Simulation summary

r2SCAN+rVV10 predicts that the band of the N-H stretch of weakly hydrogen-bonded NH2 bonded to Hf and Si (the higher in wavenumber of 2 such; one mode per cell) at the reacting site after the step N-H* + HfBr4 → N-HfBr3* + HBr on β-Si3N4(0001) surface terminated with 6.0 NH2 and 6.0 NH per nm² (1.5 nm² per periodic cell) (remark: the product may have lower forms) has a ⟨d⟩ of the stretching bonds of 1.015 angstrom, a Cartesian IFC between the bonded atoms in the bond direction of 40.2 eV/Å² and a H···N hydrogen bond distance of 2.26 angstrom.

PBEsol gives the band of the symmetric C-H stretch of CH3 bonded to C (6 modes per cell) at the reacting site after the step Si-H* + Hf(NEt2)4 → Si-Hf(NEt2)3* + HNEt2 on Si(100)-(2×1):H with one H bonded to each Si of every dimer (1.2 nm² per periodic cell) (remark: the product may have lower forms) a ⟨d⟩ of the stretching bonds of 1.104 angstrom.

r2SCAN+rVV10 predicts that the band of the Hf-C stretch of CH bonded to two C and Hf (mixed with the skeletal bend at CH bonded to two C and Hf; 2 modes per cell) at the reacting site after the step O-H* + HfCp2Me2 → O-Hf(C5H5)2Me* + CH4 on α-cristobalite SiO2(101) with a single-silanol density of 4.9 nm⁻² (1.6 nm² per periodic cell) (remark: the product may have lower forms) has a ⟨d⟩ of the stretching bonds of 2.500 angstrom and a Cartesian IFC between the bonded atoms in the bond direction of 3.3 eV/Å².

PBEsol gives the band of the C-C stretch of CH3 bonded to C (mixed with the N-C stretch of CH2 bonded to C and N; the 3rd highest in wavenumber of 3 such; one mode per cell) at the reacting site after the step Hf(NEtMe)4 → Hf(NEtMe)3* + NEtMe* on bare Ge(100), with buckled dimers (p(2×2)) (1.3 nm² cell) (remark: another conformer than in r2SCAN+rVV10; the product may have lower forms) a ⟨d⟩ of the stretching bonds of 1.522 angstrom.